Calculated properties

compound & symmetry & functional & formation enthalpy [eV atom⁻¹] \\
\hline
GaAl3P2Sb2 & Amm2 & r2SCAN & -0.40 \\